Simulation summary

When Ga3Ge4La2 in Cmce, #64 is calculated with r²SCAN, the net magnetic moment μ is 0.00 Bohr magnetons per atom.
We ran HSE06 on Hg2O5Si2 in C2, #5 and found that its net magnetic moment μ is 0.00 Bohr magnetons per atom.
We ran r²SCAN on ordered Y2Se1.5S1.5 in R32, #155 and found that its net magnetic moment μ is 0.00 Bohr magnetons per atom.
We ran optB86b-vdW on Cd5I2Se4 in Pm, #6 and found that its net magnetic moment μ is 0.00 Bohr magnetons per atom.
We ran r²SCAN+rVV10 on Pb3(CN2)S2 in Cmc21 and found that its net magnetic moment μ is 0.00 Bohr magnetons per atom.
We ran r²SCAN on H3PdSc in Cmcm, #63 and found that its net magnetic moment μ is 0.00 Bohr magnetons per atom.
We ran r²SCAN+D4 on O6Sb2W in P-3, #147 and found that its net magnetic moment μ is 0.00 Bohr magnetons per atom.
When B2NdRu2 in Fddd, #70 is calculated with r²SCAN (remark: 4f moments left out), the net magnetic moment μ is 0.00 Bohr magnetons per atom.
We ran r²SCAN+rVV10 on Sr2NI in R-3m and found that its net magnetic moment μ is 0.00 Bohr magnetons per atom.
We ran HSE06+D3 on GeIKO6 in P312, #149 and found that its net magnetic moment μ is 0.00 Bohr magnetons per atom.
When Ru2Sr in Fd-3m, #227 is calculated with r²SCAN, the net magnetic moment μ is 0.75 Bohr magnetons per atom.
When HMoO5TlZn in C2/m, #12 is calculated with r²SCAN+rVV10, the net magnetic moment μ is 0.00 Bohr magnetons per atom.